Computed values

r2SCAN + Landauer transport gives the NiAl (CsCl type) fault set up as an APB on (2 3 1) with shift vector 1/2[1 -1 1] and ending at a shift close to [0.35 -0.38 0.46] (remark: this method missed its lab check on pure metals' clean boundaries; it slid to another displacement vector as it relaxed) a specific resistance of 0.238 fΩ m², a mean electron reflection probability of 20.0 % and a Landauer conductance per area of 0.8365 ×10¹⁵ S/m².
rev-vdW-DF2 predicts that PF2 adsorbed on Al-terminated RuAl(100) (remark: some starts fell apart, so it may be short-lived) has a shortest bond from adsorbate P to surface Al of 2.41 Å and a F-P bond length within the adsorbate of 1.63 Å.
scalar-relativistic r2SCAN gives an isolated pair of neutral Mg and Sn atoms (lowest electronic state found, head-on collision, by centre-of-mass energy) (remark: not checked against measurements) a distance of closest approach (at 1000 eV) of 0.523 Å and a distance of closest approach (at 3000 eV) of 0.3523 Å.
HSE06 gives an iron dopant on a tin site in rutile tin(IV) oxide (charge -1, spin 5/2, about D2h symmetry, nucleus: O with 3 Sn at 2.05 to 2.07 Å, 4.67 Å from the atom with the most spin, mean of 2 alike) a principal ¹⁷O hyperfine value (smallest in size) of -1.05 MHz, a principal ¹⁷O hyperfine value (middle in size) of -1.09 MHz, a principal ¹⁷O hyperfine value (largest in size) of -1.82 MHz and a core-polarization part of the isotropic ¹⁷O hyperfine coupling of 0.13 MHz.
r2SCAN+rVV10//rev-vdW-DF2 predicts that the reaction NC(O)O* → NCO* + O* on Cu(111) (remark: not checked against measurements) has a reaction energy (each species adsorbed separately) of -1.03 eV.
r2SCAN+rVV10 gives an iron dopant on a molybdenum site in 3R-moly disulfide (remark: this charge state isn't settled) a Bader charge of the Fe atom (defect charge 0) of 0.88 e.
RPBE-D3//r2SCAN+rVV10 predicts that NF3 on hydroxylated wurtzite ZnO (10-10) with 3.0 on-top OH, 3.0 bridging OH and 3.0 co-adsorbed H2O molecules per nm² (coverage 0.75 per nm², reacted: split into NO (with O from the surface, unbound), 2 × F (unbound) and F (on Zn), 3 F-N bonds opened) (remark: not checked against measurements; other products may be lower) has a reactive adsorption energy from the gas (negative if exothermic) of -3.65 eV.
HSE06 ΔSCF on r2SCAN+rVV10 geometries gives an N atom (in C7H11NZr; bonded to 2 C and Zr; accepting an H bond from O) of the adsorbed product of the step O-H* + O-Zr(C5H5)(NMe2)2* → (O)2Zr(C5H5)(NMe2)* + HNMe2 (earlier: ZrCp(NMe2)3 binds at O-H and loses NMe2 as HNMe2) on amorphous SiO2 surface at a coverage of 4.1 OH per nm² (adsorption density 0.69 nm⁻²) (remark: its lab check passed, but had no case like this; one small patch, and a learned potential made the glass; the surface is metastable, as it has a lower form; the product may have lower forms) a core-level N 1s binding energy (from the vacuum level of the adsorbate-free surface, calibrated to one measured line) of 403.92 eV.